First-principles data

Q: What does r2SCAN ΔSCF on r2SCAN+rVV10 geometries give for a C atom (in C6H16HfN2; bonded to 3 H and N; one of 2 alike) of the adsorbed product of the step N-H* + N-Hf(NEtMe)3* → (N)2Hf(NEtMe)2* + HNEtMe (earlier: Hf(NEtMe)4 binds at N-H and loses NEtMe as HNEtMe) on NH₂- and NH-covered beta-phase Si₃N₄(0001) (6.0 and 6.0 per nm², respectively) (coverage 0.67 × 10¹⁴ cm⁻²) (remark: its lab check passed, but had no case like this; the product may have lower forms)?
A: The BE(C 1s) relative to E_vac of the surface prior to adsorption (single-line experimental calibration) is 289.67 eV.

Task: estimate the rev-vdW-DF2 result for CH₂(ads) on TiSi(210) (Si-term., b < c < a) (remark: this method missed its lab check).
Answer: ΔE_f [CH₄(g)/H₂(g) reference] 0.63 eV

Q: What does scalar-relativistic Hartree-Fock give for an isolated pair of neutral Be and Ga atoms (lowest electronic state found, relative to the separate atoms) (remark: not checked against measurements)?
A: The V(r = 0.8 Å) is 60.31 eV, the V(r = 0.9 Å) is 39.62 eV, the V(r = 1 Å) is 27.08 eV, the V(r = 1.1 Å) is 18.92 eV, the V(r = 1.2 Å) is 13.31 eV and the V(r = 1.3 Å) is 9.305 eV.

Task: estimate the r2SCAN+rVV10 result for a Cl atom (in C3H7ClSi; bonded to Si; accepting an H bond from O) of the adsorbed product of the step O-H* + O-Si(nPr)Cl2* → (O)2Si(nPr)Cl* + HCl (earlier: Si(nPr)Cl3 binds at O-H and loses Cl as HCl) on a-SiO₂ with OH coverage of 4.1 nm⁻² (coverage 0.69 × 10¹⁴ cm⁻²) (remark: one small patch, and a learned potential made the glass; the surface is metastable, as it has a lower form; the product may have lower forms).
Answer: Cl-Si bond distance 2.05 Å, H···A distance as acceptor A in O–H···A 2.40 Å and z coordinate relative to the highest non-hydrogen atom of the slab without adsorbate 1.2 Å

Q: What does harmonic transition-state theory on rev-vdW-DF2 give for the reaction Sc(MeCp)* → Sc* + (MeCp)* on Al/Sc-terminated Al3Sc(111) (remark: this method missed its lab check on barriers; a much lower path may exist; DFT didn't follow the whole path)?
A: The log10 of the forward rate coefficient in s⁻¹ at 200 °C is -8.7, the log10 of the forward rate coefficient in s⁻¹ at 300 °C is -5.0, the log10 of the forward rate coefficient in s⁻¹ at 400 °C is -2.3 and the log10 of the reverse rate constant in s⁻¹ at 300 °C, per site at unit coverages is 6.6.

Q: What does PBEsol ΔSCF on r2SCAN+rVV10 geometries give for a C atom (bonded to H, N and C; one of 2 alike) of intact adsorbed pyridine on HfO₂(1̄11) (monoclinic, clean surface) (coverage 0.76 × 10¹⁴ cm⁻²) (remark: its lab check passed, but had no case like this)?
A: The BE(C 1s) relative to E_vac of the surface prior to adsorption (single-line experimental calibration) is 291.40 eV.

Task: estimate the r2SCAN+rVV10//rev-vdW-DF2 result for C₂H₅* → CH₃CH* + H* on the Mo/N-terminated β-Mo₂N(001) surface (remark: not checked against measurements).
Answer: Δ_rE for separately adsorbed species -0.02 eV

Q: What does LAK give for Sm-type Li (remark: not checked against measurements)?
A: The Sharvin conductance per unit area through the (0001) plane is 0.786 ×10¹⁵ S/m², the Sharvin conductance per unit area through the (101̄0) plane is 0.752 ×10¹⁵ S/m², the Sharvin conductance per unit area through the (112̄0) plane is 0.777 ×10¹⁵ S/m², the Sharvin conductance per unit area through the (101̄1) plane is 0.752 ×10¹⁵ S/m² and the ballistic conductance per area, mean over all planes is 0.759 ×10¹⁵ S/m².